First-principles data

| formula | symmetry | case | theory | remark | surface energy per unit area [J m-2] |
|---|---|---|---|---|---|
| alpha-quartz GeO$_{2}$(0001) slab | - | 5.7 Å film | DFT-PBEsol | - | 1.73 |
| ZnAl3C3 | R3m | (11-20) surface, 5.1 Å film | DFT (LDA) | doubtful: it includes the strain energy of another functional's geometry | 1.88 |
| InGaAlAs3 | P63mc | (10-10) surface, 3.5 Å film | DFT-PBEsol | - | 0.50 |
| HfNiSi$_{2}$(100) slab | Pmn2$_{1}$, #31 | 7.7 Å film | DFT-r2SCAN | doubtful: it includes the strain energy of another functional's geometry | 1.43 |
| PbF$_{2}$(111) slab | Fm$\bar{3}$m, #225 | 10.4 Å film | rSCAN | doubtful: it includes the strain energy of another functional's geometry | 0.28 |
| NiSi | Pmmn | (001) surface, 4.7 Å film | DFT-PBEsol | - | 1.93 |
| Rb$_{2}$SbCl$_{6}$(111) slab | Fm$\bar{3}$m, #225 | 11.7 Å film | r2SCAN+rVV10 | - | 0.16 |
| ordered AlP$_{0.2}$As$_{0.8}$(100) slab | Imm2, #44 | 6.0 Å film | DFT-r2SCAN | doubtful: it includes the strain energy of another functional's geometry | 0.95 |
| Cu3Au-type Ag$_{3}$Au(111) slab | - | 9.4 Å film | DFT-PBE | doubtful: it includes the strain energy of another functional's geometry | 0.69 |
| ordered Ta$_{0.5}$Nb$_{0.5}$P(010) slab | Imm2, #44 | 5.0 Å film | PET-OMAD-S (machine-learned potential) | - | 2.92 |
| CaAl2Si2 | P-3m1 | (11-20) surface, 4.2 Å film | PBEsol+D3 | - | 1.14 |
| In2MoO6 | P42/mnm | (001) surface, 9.6 Å film | DFT-PBE | - | 1.03 |